1. In₆Ga₂Bi intermetallic [C2/m], (110)-oriented surface, 8.5 Å thick layer: DFT-r2SCAN near-Fermi-level density of states (DOS, window half-width ≈ 0.2 eV) 0.378 states/eV per atom
2. iron silicide Fe₁₁Si [Cmmm], (010)-oriented surface, 17.7 Å thick layer: DFT-HSE06 (remark: doubtful: it includes the strain energy of another functional's geometry) specific surface energy 2.31 J m-2
3. ScMnPt2 [P4/mmm], neutral Mn vacancy, 32-atom cell: r2SCAN+rVV10 near-Fermi-level density of states (DOS, window half-width ≈ 0.4 eV) 0.322 states/eV per atom, spin polarisation in the vicinity of the Fermi level -52.97 %, net μ_spin per cell 28.34 μB, maximum atom-resolved spin moment 4.141 μB
4. Pu₂Ni₂Sn intermetallic [P4/mbm], (100)-oriented surface, 3.5 Å thick layer: DFT (LDA) (remark: not the ground state; doubtful: it includes the strain energy of another functional's geometry) specific surface energy 1.62 J m-2
5. BeCN₂ [I-42d], (110)-oriented surface, 13.6 Å thick layer: DFT-r2SCAN IP 6.80 eV
6. titanium nickel arsenide Ti₂NiAs [P2₁/m]: MACE-MPA-0 (machine-learned potential) Voigt–Reuss–Hill shear modulus 52.90 GPa, Young's modulus (Voigt–Reuss–Hill average) 140.5 GPa, isotropic Poisson ratio (VRH) 0.328, longitudinal sound speed in the polycrystalline material 5.666 km/s, transverse sound velocity vt of the polycrystalline aggregate 2.866 km/s, elastic Debye temperature θD 389.7 K
7. cadmium mercury zinc telluride CdHgZn₃Te₅ [R3m]: DFT-PBEsol softest optical mode frequency at q = 0 (negative if unstable) 19.09 cm-1
8. Ba3Fe3Si2TaO14 [P321], neutral Fe interstitial, 46-atom cell: DFT-HSE06 (remark: not the ground state; doubtful: the result may owe much to the strain of another method's geometry) computed width of the largest electronic gap close to EF 1.201 eV, computed E_gap (HOMO-LUMO) 1.201 eV